With r2SCAN+rVV10, we obtain for Pt_Se in free-standing monolayer 2H-WSe₂ (remark: such values missed their lab check) a (0/1−) charge transition level above the VBM of 1.79 eV, a (0/1−) charge transition level below the CBM of -0.09 eV and a defect level ε(0/-1) with respect to the vacuum level of -3.56 eV.
Calculations on an O atom (neighbours Ga at 1.84 Å (which has 3 O), Zn at 1.99 Å (4 O), In at 2.06 Å (6 O); 3.07 Å from the defect) at an O vacancy holding one H (charge 0; as H on metal; the missing O was bonded to 1 Ga and 2 Zn; nearest metals Ga at 1.8 Å, Zn at 1.9 Å, Zn at 2.1 Å, Zn at 2.8 Å and Zn at 3.8 Å) in a-InGaZnO₄ (low density, 5.24 g/cc) with r²SCAN (remark: not checked against measurements; a learned potential made the glass; it may ionize in a larger cell; this form is never the stable one in HSE06) yield an A_iso(¹⁷O) of -64.0 MHz, a ¹⁷O hyperfine coupling Axx (smallest-magnitude principal value) of -45.0 MHz, a ¹⁷O HFC tensor principal value of intermediate magnitude of -45.0 MHz and a ¹⁷O HFC tensor principal value of greatest magnitude of -102 MHz.
With r2SCAN+rVV10, we obtain for a vacuum-separated HfO₂ (001) slab containing 6 cation layers and constructed from the monoclinic structure (space group P21/c) (H₂O adsorbed on both faces, 4 per 26 Å² on each) (remark: not checked against measurements) an average bond distance in metal layer 1 counting inward from the surface (mean of top and bottom) of 2.126 Å, an average bond distance in metal layer 2 counting inward from the surface (mean of top and bottom) of 2.124 Å and an average bond distance in metal layer 3 counting inward from the surface (mean of top and bottom) of 2.125 Å.
Calculations on an In atom (neighbours O at 2.11, 2.12, 2.16, 2.22 and 2.29 Å; nearest metal In at 3.28 Å; 5.09 Å from the defect) at an O vacancy (charge +1; the missing O was bonded to 2 In and 1 Ga; nearest metals Ga at 1.9 Å, In at 2.7 Å, Ga at 3.0 Å, Ga at 3.2 Å and In at 3.2 Å) in non-crystalline In-Ga oxide of metal composition In:Ga = 1:2 with LAK on r2SCAN geometries (remark: not checked against measurements; a learned potential made the glass; it may ionize in a larger cell; the isotropic part lacks core polarization; this form is never the stable one in HSE06) yield an isotropic hyperfine parameter a for In-115 of 159 MHz, a principal ¹¹⁵In hyperfine coupling constant of least magnitude of 158 MHz, a ¹¹⁵In HFCC (intermediate-magnitude principal component) of 159 MHz and a principal ¹¹⁵In hyperfine coupling constant of greatest magnitude of 161 MHz.
With r2SCAN+rVV10, we obtain for HF-adsorbed β-Si₃N₄(101̄0) (1.5 molecules/nm², initially bare) (simulation cell with a 1.32 nm² cross-section parallel to the surface) (remark: a rebuilt layer, which a real surface needn't reach; from a provisional projection) a mean H-N ICOHP for added H bonded to 1 N of -8.61 eV and an ICOBI bond index of the H–N bonds, averaged over added H with N coordination number 1 of 0.82.
Calculations on gaseous MoS3 (name: molybdenum trisulfide) with ωB97X-D3(BJ) yield a Hirshfeld charge q(Mo) of 0.63 e and a Hirshfeld (stockholder) charge of each S atom of -0.21 e.
Calculations on Co diffusing by the vacancy mechanism in pentatitanium trisilicide (Ti₅Si₃) in P6₃/mcm, No. 193 (on the Ti sublattice, in a pair with one Ti vacancy) with r²SCAN (remark: this method missed its lab check) yield an extrinsic diffusion activation energy (fixed vacancy concentration) of 2.55 eV.
With optB88-vdW//r2SCAN+rVV10, we obtain for the reaction Cl* + Ge2H6 → H* + GeH2(GeH3)Cl on dimerized Si(100)-(2×1) surface saturated with one Cl atom per dimer atom (cell footprint 1.18 nm²) (remark: r2SCAN+rVV10 missed its lab check on barriers) an activation energy from the adsorbed state of 1.42 eV and an energy of the transition state with respect to the separated reactants of 1.08 eV.
Calculations on an isolated Ru adatom on Cu(110) under 1.5% biaxial compressive strain with r2SCAN+rVV10 (remark: this method missed its lab check on metal adatoms) yield an E_ads (vs. isolated atom, negative = bound) of -4.413 eV.
With r2SCAN+rVV10, we obtain for a top La atom (originally bonded to 9 F) carrying 1 Br (the surface has 1 F fewer) on LaF3(0001) (1.33 nm² cell) a Bader charge of the La atom of 2.36 e, an outward displacement of the La atom of 0.01 Å, a minimum bond length of the La atom to the surface of 2.42 Å and a number of surface atoms still bonded to the La atom of 8.
With PBE0-D3(BJ)//ωB97X-D3(BJ), we obtain for the vapor-phase elimination of atomic H from SnHCl₃ to give SnCl₃ (remark: not checked against measurements) a bond dissociation energy (BDE) at 0 K of 2.79 eV.
With optB88-vdW//rev-vdW-DF2, we obtain for adsorbed Al(N(CH₃)₂)2F on the Al–Ir-terminated (110) surface of IrAl (remark: the same calculation in rev-vdW-DF2 missed its lab check on binding energies) an adsorption free energy in the harmonic approximation at 200 °C and 10 Pa of -1.55 eV, an adsorption free energy in the harmonic approximation at 300 °C and 10 Pa of -1.23 eV and an adsorption free energy in the harmonic approximation at 400 °C and 10 Pa of -0.92 eV.